{"compound": "gas-phase formation of ReCl4I and SiH2ClI from ReCl5 and SiH2I2 via ligand exchange", "method": "ωB97M-V//ωB97X-D3(BJ)", "remark": "not checked against measurements; strong spin-orbit coupling is left out", "298 K reaction enthalpy [kJ/mol]": -26.8, "ΔG of reaction at 100 °C and 1 bar [kJ/mol]": -31.7, "ΔG of reaction at 200 °C and 1 bar [kJ/mol]": -32.9, "ΔG of reaction at 300 °C and 1 bar [kJ/mol]": -34.1, "ΔG of reaction at 400 °C and 1 bar [kJ/mol]": -35.3}
{"compound": "a-Ga-Zn-O (cation ratio Ga:Zn = 1:5)", "system": "Zn atom (neighbours O at 1.91, 1.98, 2.01 and 2.10 Å; nearest metal Zn at 2.71 Å; 2.88 Å from the defect) at interstitial H (charge +1; as a hydroxyl; nearest metals Zn at 2.4 Å, Zn at 2.5 Å, Zn at 2.5 Å, Zn at 2.6 Å and Zn at 2.8 Å)", "method": "r²SCAN ΔSCF", "remark": "not checked against measurements; a learned potential made the glass; includes a lasting rearrangement of the glass; without the cell's charged background, about 0.2 eV higher per unit of positive charge", "zinc 2p core-level binding energy minus its mean value in the film without defects [eV]": 0.16}
{"compound": "pristine α-Al2O3(0001)", "system": "surface O atom (bonded to 3 Al, and to Sn of the adsorbate; 0.1 Å below the adsorbate-free surface's top heavy atom; one of 2 alike) beside intact adsorbed SnCl4, θ = 0.73 nm⁻²", "method": "r²SCAN+rVV10", "remark": "partly dissociated, with a bond stretched by over 18%; at best metastable, as a reacted form is lower", "smallest bonded O–Al distance [Å]": 1.81, "maximum O–Al bond length [Å]": 2.00, "O–Sn bond length to the adsorbate [Å]": 2.12}
{"compound": "surface of dried amorphous SiO2, with exposed Si atoms under strain and 1.4 free OH per square nanometre", "system": "C atom (bonded to 3 H and N; one of 8 alike) of intact adsorbed Zr(NMe2)4, θ = 0.69 nm⁻²", "method": "PBEsol ΔSCF on r²SCAN+rVV10 geometries", "remark": "not checked against measurements; one small patch, and a learned potential made the glass; the surface is metastable, as it has a lower form", "ΔBE C 1s vs. isolated Zr(NMe2)4 molecule (C bonded to 3 H and N, 8-atom average) [eV]": 0.78}
{"compound": "Ti in place of Al at the RuAl(110) / TiN(111) (N-terminated) coincidence interface", "system": "Γ = 1/1.64 atoms/nm², 13:21 interface supercell, twisted by 11.3°, TiN lattice strained 1.7% and -1.2%", "method": "r²SCAN", "remark": "not checked against measurements; an idealized interface, with no sites tried inside the TiN", "energy of the solute at its most stable segregation site minus that on a substitutional site in bulk RuAl [eV]": -0.80}
{"compound": "zinc blende gallium arsenide", "system": "vacancy-C pair (VAs–CAs), charge +2, Cs symmetry, local vibrational mode: the 2nd highest of 3", "method": "PBEsol at r²SCAN's lattice", "harmonic frequency calculated in the 64-atom host supercell with one k-point [1/cm]": 573}
{"compound": "protonolysis reaction W(CH3O)Cl5(g) + CH3OH(g) → W(CH3O)2Cl4(g) + HCl(g)", "method": "r²SCAN-D4//ωB97X-D3(BJ)", "remark": "the same calculation in ωB97M-V missed its lab check on transition metals' reaction enthalpies", "298 K reaction enthalpy [kJ/mol]": -60.4}
{"compound": "NiSi2", "space_group": "Fm-3m", "system": "La migration by the vacancy mechanism, on Si's site, paired with a vacancy of Si", "method": "r²SCAN", "remark": "this method missed its lab check; an upper bound", "extrinsic diffusion activation energy (fixed vacancy concentration) [eV]": -1.01}
{"compound": "(001) face of monoclinic HfO2, reconstructed while bare and then modified by replacing O with 2 F at 0.9 per nm²", "system": "recoil ejection of HfF from the surface, outward-normal kick to the whole HfF group incl. shared ligands, 5 Hf-O and 1 F-Hf bonds to the surface, Hf 1.20 Å below the highest atom, 1.06 nm² cell, 0 K, one trajectory, 18.98 eV recoil, departing fragment = kicked atoms plus ligands that stayed on them, minus any that broke away", "method": "r²SCAN molecular dynamics", "kinetic energy of the leaving fragment in the normal direction, t = 13.65 fs [eV]": 16.69, "kinetic energy of the leaving fragment in the normal direction, t = 24.95 fs [eV]": 13.96, "kinetic energy of the leaving fragment in the normal direction, t = 39.68 fs [eV]": 11.11, "kinetic energy of the leaving fragment in the normal direction, t = 55.91 fs [eV]": 9.21, "kinetic energy of the leaving fragment in the normal direction, t = 73.56 fs [eV]": 6.91, "kinetic energy of the leaving fragment in the normal direction, t = 95.94 fs [eV]": 4.54}
{"compound": "AlN, layered hexagonal, buckling suppressed by constraint, cation-site dopants Zn (8.33%) and Zr (8.33%)", "system": "in-plane lattice fixed to that of wurtzite (0001) at -1% biaxial strain, one Al40Zn4Zr4N48 special quasirandom structure", "method": "r²SCAN", "remark": "the same calculation in HSE06 missed its lab check", "theoretical VBM–CBM gap (counting any defect levels) [eV]": 2.23}
{"compound": "ZnEt2 adsorbed on β-Si3N4(0001) with 6.0 Si-H and 6.0 NH per nm²", "system": "coverage 0.67 per nm², intact", "method": "rev-vdW-DF2//r²SCAN+rVV10", "remark": "not checked against measurements", "adsorption energy, negative when adsorption is favourable [eV]": -0.52}
{"compound": "reaction Ni(iPr-amd)2* → Ni(CH3CH(CH3)NC(CH2)NCH(CH3)CH3)(iPr-amd)* + H* on Ni/Si-terminated NiSi(111) precovered with 2.6 H per nm²", "system": "1.54 nm² cell, iPr-amd: N,N'-diisopropylacetamidinate", "method": "rev-vdW-DF2", "remark": "this method missed its lab check on clean surfaces' barriers; the layer rearranges into a higher form than its reference, and a lower one may exist; the barrier may be far too high, as the path may not begin at the reactant's lowest pose", "forward barrier E_a,fwd, referenced to the adsorbed reactant [eV]": 1.66}
{"compound": "Ge dangling-bond defect (three Si nearest neighbors) near the interface of SiO2 with (001)-oriented relaxed Si0.75Ge0.25", "system": "0.5 Å into the Si0.75Ge0.25 from interface 2, total charge 0, reaction: Ge• + NH3 → Ge-NH2 + H", "method": "r²SCAN", "remark": "one path at one site in one model; the bonds that change differ from those named; the released atom ends up bonded, not free; not checked against measurements", "apparent reaction barrier measured from the isolated neutral dangling bond and gaseous NH3 [eV]": 1.59}
{"compound": "reaction IrCp(CO)2* → Ir(cyclo[CCHCHCHCH])(CO)2* + H* on Ir(211) precovered with 7.7 CO per nm²", "system": "supercell area of 1.82 nm²", "method": "harmonic transition-state theory on RPBE//rev-vdW-DF2", "remark": "may be too fast, as any rise to the separated fragments isn't counted", "log10 of the reactive sticking coefficient at 300 °C, neglecting site blocking by the layer": -19.5}
{"compound": "a-Si:H supercell of composition H12Si108 (hydrogen atomic fraction 10%)", "system": "reaction Si-H + HCl → Si-Cl + H2 of one molecule with one Si-H bond, one 1.49 Å Si–H bond picked for a low transition state, attacked Si bonded to H at 1.49 Å and Si at 2.40, 2.44 and 2.47 Å, leaving H bonded to 1 Si", "method": "rev-vdW-DF2 on r²SCAN+rVV10 geometries", "remark": "barely checked against measurements; a learned potential made the glass; other bonds change too; probably about 0.2 eV too low, to judge by coupled cluster on molecules; the highest of 2 saddles; a higher saddle may lie on the way", "barrier to reaction from the molecule's energetically most favourable state beside the bond [eV]": 0.90}
{"compound": "amorphous SiOₓ with x = 1.75 (modelled as Si40O70)", "system": "reaction Si-Si + HBr → Si-Br + H-Si of one molecule with one Si-Si bond, at one 2.38 Å bond picked as typical, with the attacked Si bonded to 3 O and 1 Si, and the leaving Si to 3 O and 1 Si at angles of 107°, 108° and 118° to the bond", "method": "PBE0-D3(BJ) on r²SCAN+rVV10 geometries", "remark": "the glass is a bond-switching model", "theoretical band gap E_g at Γ of the pristine host (no molecule present) [eV]": 6.54, "theoretical reactant-state energy gap of the cell at the Gamma point (molecule alongside) [eV]": 6.49, "theoretical supercell bandgap at the Γ point in the transition state [eV]": 5.36, "theoretical Γ–Γ gap of the periodic cell in the product configuration [eV]": 6.43}
{"compound": "0.25 ML O(hcp)/Ru(0001)-(2×2)", "system": "C atom (bonded to 3 H and C) of intact adsorbed Si(nPr)(OMe)3, θ = 0.57 nm⁻²", "method": "r²SCAN ΔSCF on r²SCAN+rVV10 geometries", "remark": "not checked against measurements", "core-level C 1s binding-energy shift (relative to C bonded to 3 H and C in gaseous Si(nPr)(OMe)3, after adding the adsorbate-free surface's work function) [eV]": -0.69, "initial-state part of the C 1s shift (relative to C bonded to 3 H and C in gaseous Si(nPr)(OMe)3, after adding the adsorbate-free surface's work function) [eV]": 0.85, "final-state (screening) part of the C 1s shift (relative to C bonded to 3 H and C in gaseous Si(nPr)(OMe)3, after adding the adsorbate-free surface's work function) [eV]": -1.54}
{"compound": "2H-tungsten diselenide", "system": "Ta-Cl pair (TaW–ClSe), 2H polytype, at the measured lattice, charge 0, Cs symmetry, atom: the defect's Cl, with 2 W and 1 Ta as neighbours", "method": "GGA-PBEsol", "highest single-atom vibrational wavenumber with all other atoms frozen [1/cm]": 282}
{"compound": "Ge-Ge bond of the germanium cluster model Ge(GeH3)3-GeH3 undergoing oxidation by H2O2 plus HCl in aqueous solution", "system": "+3 explicit H2O, [preassociated etchant] = 1 M, one-step oxidation", "method": "ωB97M-V/SMD//B3LYP-D4", "remark": "this method missed its lab check", "electronic energy of the reactant complex relative to the isolated reactants [kJ/mol]": -29.6, "E_elec(PC) rel. to isolated reactants [kJ/mol]": -386.8}
{"compound": "Pb diffusion within the Σ5 symmetric tilt grain boundary with (310) boundary plane and [001] tilt axis in fcc Rh", "method": "RPBE", "remark": "the same calculation in r2SCAN missed its lab check; may depend on the cell's width", "activation energy difference relative to bulk diffusion, along the easiest direction [eV]": -1.01, "ΔQ + E_seg for the direction of lowest activation energy, with ΔQ = Q_gb − Q_bulk [eV]": -2.04}
{"compound": "Si(OH)3-NH2 + NH3 reaction in water (Si–N bond breaking, silicon nitride cluster model)", "system": "explicit solvation by 3 further H2O, 1 mol dm⁻³ etchant, by an associative mechanism", "method": "r²SCAN-D4/SMD//B3LYP-D4", "remark": "this method missed its lab check; ωB97M-V's Si-N barriers are far below those from measured etch rates", "maximum Gibbs energy rise from the reactants or any minimum to a later transition state at 25 °C [kJ/mol]": 42.2, "lg(k/s⁻¹) per bond from Eyring theory at 25 °C and c(etchant) = 1 mol/L": 5.4}
{"compound": "ZrF4 (β polymorph), (-111) surface", "system": "reaction Zr(NMe2)2* + F* + HNMe2(g) → Zr(NMe2)3* + HF(g) at a top Zr atom (originally bonded to 6 F), 1.80 nm² supercell", "method": "RPBE//r²SCAN+rVV10", "remark": "not checked against measurements; a state may be metastable", "reaction energy of ligand uptake [eV]": 1.51}
{"compound": "initially bare Si(100), with buckled dimers (p(2×2)), after adding 13.5 F per nm²", "system": "one impact of a neutral 15 eV Ar atom, incident along the normal, aimed at a point 0.1 Å from the highest atom, which is F, on a line that passes 0.10 Å from F 1.0 Å above the top and 1.01 Å from Si 0.2 Å below the top, slab at 0 K, at the moment of the greatest force on the projectile", "method": "RPBE on r²SCAN geometries", "remark": "not checked against measurements; one trajectory, not a mean", "E_pot − E_pot(slab at rest, projectile at ∞) [eV]": 6.20}
{"compound": "polar orthorhombic (Pca21) Hf0.5Zr0.5O2 with Y on 6.25% of the cation sites and P on 6.25% of the cation sites", "system": "stress-free, one quasi-random Hf14Zr14Y2P2O64 cell, uniform polarization reversal with oxygen crossing the cation planes, through Pbcm", "method": "HSE06 on r²SCAN+rVV10 geometries", "theoretical VBM–CBM gap (at the transition state) [eV]": 5.23}
{"compound": "PZT 50/50 (Pb2ZrTiO6)", "space_group": "R3m, #160", "system": "As-on-Pb substitution (AsPb), Wyckoff 3a site with 9 O neighbours, mean distance 2.77 Å, chemical potentials set to the elemental phases", "method": "HSE", "remark": "not checked against measurements", "defect formation energy at mid-gap [eV]": 0.14}
{"compound": "MgZnO2 (Pmc2₁) with 6.25% Hf substitution for Mg (1.3×10²¹ cm⁻³)", "system": "ordered alloy phase, periodic dopants in the neutral charge state, undoped r2SCAN lattice vectors, spin-orbit effects omitted", "method": "LAK on r²SCAN geometries", "remark": "the same calculation in HSE06 missed its lab check", "optical (conductivity) effective mass of electrons in the a direction (undoped host, RBA, same carrier density) [mₑ]": 0.587, "optical effective mass along b of the undoped host in the rigid-band approximation at the same electron concentration [mₑ]": 0.606, "Drude effective mass in the c direction of the dopant-free host with the same number of electrons in rigid bands [mₑ]": 0.596}
{"compound": "surface reaction SiCl4_ads → SiCl3_ads + Cl_ads on single-crystal Ni(111)", "method": "RPBE//rev-vdW-DF2", "remark": "not checked against measurements", "reaction energy with each species adsorbed separately [eV]": -0.75}
{"compound": "a-Ga-Zn-O (cation ratio Ga:Zn = 5:1)", "system": "O atom (bonded to 3 Ga; 3.02 Å from the defect) at an O vacancy with one H 2.4 Å away (charge -1; as H on metal; the missing O was bonded to 3 Ga; the metals nearest to the vacant site are Ga at 1.5 Å, Ga at 1.7 Å, Ga at 2.1 Å, Ga at 3.1 Å and Zn at 3.4 Å)", "method": "HSE06 on r²SCAN geometries", "remark": "such values missed their lab check; a learned potential made the glass; metals trap two of the electrons", "C_Q(¹⁷O) [MHz]": 5.21}
{"compound": "wurtzite aluminum nitride", "system": "Zr-Ca pair (ZrAl–CaAl), charge +1, spin 1/2, about C1 symmetry, nucleus: Zr with 4 N at 1.99 to 2.07 Å, part of the defect, 4.73 Å from the atom with the most spin", "method": "DD-PBE0 on HSE06 geometries", "remark": "the isotropic part is numerically unsure by about 3 MHz; the isotropic part lacks core polarization", "a_iso(⁹¹Zr) [MHz]": 0.08}
{"compound": "the reaction Hf(MeCp)(NH)* → Hf(MeCp)* + NH* on Hf/N-terminated HfN(100)", "method": "harmonic transition-state theory on RPBE//rev-vdW-DF2", "log10 k_fwd (s⁻¹) at 200 °C": -9.9, "log10 k_fwd (s⁻¹) at 300 °C": -5.9, "log10 k_fwd (s⁻¹) at 400 °C": -3.1, "log10 of the backward rate constant in site⁻¹ s⁻¹ at 300 °C and unit coverages": 6.4}
{"compound": "rutile TiO2", "space_group": "P42/mnm", "system": "Ru on Ti's site, net spin 2 μB at charge +2 and 3 μB at charge +1", "method": "DD-r²SCAN", "remark": "depends on the cell's size; such values missed their lab check", "effective vibrational energy ħΩ of the charge +2 state along the +2/+1 configuration coordinate [meV]": 27, "lattice relaxation energy in charge state +1, starting from the relaxed structure of charge state +2 [eV]": 0.89, "Huang–Rhys factor on the q = +1 potential energy surface, starting from the q = +2 structure": 25, "effective vibrational energy ħΩ of the charge +1 state along the +2/+1 configuration coordinate [meV]": 28, "full width at half maximum of the emission band at 0 K for electron capture at charge +2 [eV]": 0.50}
{"compound": "a-In-Ga-O (cation ratio In:Ga = 1:5)", "system": "Ga atom (bonded to 5 O; 3.99 Å from the defect) at interstitial H (charge +1; as a hydroxyl; nearest metals Ga at 2.3 Å, In at 2.4 Å, Ga at 2.5 Å, In at 2.7 Å and Ga at 2.8 Å)", "method": "r²SCAN", "remark": "such values missed their lab check; a learned potential made the glass", "⁷¹Ga QCC (C_Q) [MHz]": 28.5, "η (EFG)": 0.21}